DFT results

DFT (PBEsol) predicts that a (110)-oriented SrTiO<sub>3</sub>/BaZrO<sub>3</sub> perovskite superlattice (2 and 2 cation planes in turn, stress-free, space group P2, pseudocubic axes a ≤ b, single domain at 0 K and fixed strain) (remark: the same calculation in r2SCAN+rVV10 missed its lab check; the cell is polar, so this may be a frozen ferroelectric's response; omits the quantum motion that keeps real SrTiO3 non-polar) has a dielectric constant perpendicular to the layers from a finite difference between ±1 MV/cm of 66.6, a ΔP<sub>⊥</sub> at an out-of-plane field of 1 MV/cm of 5.81 μC cm⁻² and an energy-storage density W at E = 1 MV/cm (E ⊥ layers) of 2.89 J/cm³.
ωB97M-V//ωB97X-D3(BJ) gives gaseous SbH2(OEt) (name: ethoxodihydridoantimony) (remark: not checked against measurements) a VIE of 9.78 eV, an AIE of 8.89 eV, an electron affinity (adiabatic) of 0.05 eV and an anion VDE of 1.55 eV.
transition-state theory on r2SCAN+rVV10 gives the reaction HfCl4 → HfCl3* + Cl* (with further changes of bonds) on bare (010) surface plane of NiSi (Pnma indexing, shortest cell edge along b) (A = 1.13 nm², P = 10 Pa) (remark: this method missed its lab check on sticking probabilities; includes a rearrangement of the surface; the slab has a lower form) an activation energy for reaction out of the adsorbed state from the Arrhenius equation at 250 °C of 0.49 eV, a base-10 logarithm of the Arrhenius A factor for reaction from the adsorbed precursor state in s⁻¹ at 250 °C of 13.2, a log10 of the surface reaction rate constant relative to the adsorbed state, k in s⁻¹, T = 250 °C of 8.5 and a log₁₀ of the forward reaction rate per surface site (s⁻¹) at 250 °C, back reaction ignored of 4.1.
r2SCAN meta-GGA gives an O atom (bonded to 3 Zn; 3.50 Å from the defect) at an O vacancy holding one H (charge -1; as H on metal; the missing O was bonded to 4 Zn; nearest metals Zn at 1.1 Å, Zn at 1.6 Å, Zn at 2.2 Å, Zn at 3.2 Å and Zn at 3.3 Å) in amorphous multicomponent oxide with In, Ga and Zn cations in a mole ratio of 1:1:4 (remark: not checked against measurements; a learned potential made the glass; metals trap two of the electrons, and in HSE06 such forms are almost never as stable as charge +1; includes a lasting rearrangement of the glass; without the cell's charged background, about 0.2 eV higher per unit of positive charge; with the core hole its sign may differ) an initial-state oxygen 1s core-electron binding energy minus its mean value in the film without defects of -0.54 eV and a change in the atom's initial-state O 1s binding energy on introducing the defect of -0.03 eV.
HSE06 hybrid DFT predicts that Fe on Si's site in β-Si3N4 (P63/m) (charge -2, spin 2, about Cs symmetry, nucleus: Si with 4 N at 1.66 to 1.76 Å, 3.14 Å from the atom with the most spin, mean of 2 alike) (remark: the isotropic part lacks core polarization) has a ²⁹Si a<sub>iso</sub> of -3.63 MHz and a ²⁹Si anisotropic hyperfine parameter b (with A∥ = a + 2b) of -0.48 MHz.
optB86b-vdW gives the AbC/AcB structure of antiparallel (AP) bilayer HfS<sub>2</sub> (in-plane lattice strained +4% along both axes, site letters run upward, cations lowercase and anions uppercase) (remark: not checked against measurements) a vacuum-aligned VBM (upper-side vacuum) of -6.632 eV and a conduction-band minimum (CBM) measured from the upper-surface vacuum level of -5.161 eV.
r2SCAN meta-GGA predicts that an O atom (bonded to 2 In and 1 Ga; 3.81 Å from the defect) at an O vacancy holding one H (charge +1; as H on metal; the missing O was bonded to 1 In, 1 Ga and 1 Zn; nearest metals In at 2.1 Å, Zn at 2.4 Å, Ga at 3.3 Å, In at 3.5 Å and Zn at 3.7 Å) in low-density amorphous InGaZnO<sub>4</sub> (5.24 g/cm³) (remark: such values missed their lab check; a learned potential made the glass; includes a lasting rearrangement of the glass) has a C_Q (e²qQ/h) of ¹⁷O of 4.45 MHz and a quadrupolar asymmetry of 0.87.
HSE06-D3(BJ)//r2SCAN+rVV10 gives the reaction [C4H9O3P]H* + Hf(NMe2)4 → [C4H9O3P]Hf(NMe2)3* + HNMe2 (Hf(NMe2)4 = tetrakis(dimethylamido)hafnium) at a full inhibitor layer of butylphosphonic acid (bound by BuPO3H2 + OH* → PC4H10O3* + H2O; 5.4 per nm²) on a-Al<sub>2</sub>O<sub>3</sub> slab with 7.2 surface OH per nm² (cell footprint 1.11 nm²) (remark: not checked against measurements; a chelated product may be lower; a product has no bond to the surface, and might desorb; one patch of a glass that a learned potential made; other bonds change too; the reference layer relaxed to a lower form; the slab has a lower form) an energy of the adsorbed products relative to the separated reactants of -0.84 eV and a ΔE, separated reactants → separated products of -0.20 eV.